When CdAlSbSe (R3m) is calculated with GGA-PBEsol, the hole mass (harmonic mean over directions) is 0.154 m_e, the shear modulus (Hill average) is 22.32 GPa, the Young's modulus (Hill average) is 58.56 GPa, the elastic constant C11 is 85.99 GPa and the elastic constant C12 is 35.68 GPa. We ran HSE on KCo2Se2 (I4/mmm) (remark: doubtful: it relaxed to a cell whose proportions differ from the given one's by over 8%) and found that its calculated band gap is 0.00 eV. We ran SG4 on Sc3O (R-3c) and found that its density of states within about 0.2 eV of the Fermi level is 1.132 states/eV per atom. When Pd3NiCu2 (P4/mmm) is calculated with DFT-LDA, the density of states within about 0.2 eV of the Fermi level is 0.971 states/eV per atom, the spin polarisation near the Fermi level is -50.30 % and the largest spin moment on one atom is 0.783 μB. We ran BLYP on the (11-20) surface of Sc4IrCoNi2 (R-3m) (film 6.6 angstroms in thickness) and found that its density of states within about 0.2 eV of the Fermi level is 0.740 states/eV per atom. When substitutional Sb on the Se site (3-fold site) in Ti4MnSe8 (R-3m) (1-in-16 replacement) is calculated with v2-sregTM, the density of states within about 0.4 eV of the Fermi level is 0.526 states/eV per atom, the spin polarisation near the Fermi level is -4.21 %, the net spin moment of the cell is 8.654 μB and the largest spin moment on one atom is 4.095 μB. We ran EAM (force field) on Ta4W5 (P-3m1) and found that its elastic constant C44 is 101.9 GPa, its Poisson's ratio (Hill average) is 0.307, its longitudinal speed of sound in a polycrystal is 4.665 km/s, its transverse speed of sound in a polycrystal is 2.460 km/s and its elastic Debye temperature is 320.4 K. We ran r²SCAN on substitutional P on the vanadium site (site 1 of 3) in V5S8 (C2/m) (20% P-doped) and found that its net spin moment of the cell is 7.022 μB and its largest spin moment on one atom is 1.654 μB. We ran GGA-PBEsol on a neutral vacancy on the Au sublattice (site 2 of 5) in Sr2Au7Zn (P-4m2) (30-atom host supercell, chemical potentials taken from the elemental phases) and found that its defect formation energy is 0.84 eV. We ran GGA-PBEsol on a neutral vacancy on the Ba sublattice in BaNbNiAs2 (I-4m2) (25-atom host supercell, chemical potentials taken from the elemental phases) and found that its defect formation energy is 2.32 eV. We ran GGA-PBEsol on Pd substituting for Pt in Ca2PtNiN (P4/mmm) (1 in 6) and found that its density of states within about 0.4 eV of the Fermi level is 0.397 states/eV per atom. When substitutional Fe on the Ti site in Ti2InN (P63/mmc) (1-in-16 replacement) is calculated with r²SCAN, the lattice constant a is 3.083 Å, the lattice constant c is 13.90 Å, the mean distance from the doped site to its 3 nearest neighbours is 2.140 Å and the change in volume per atom is -0.010 %.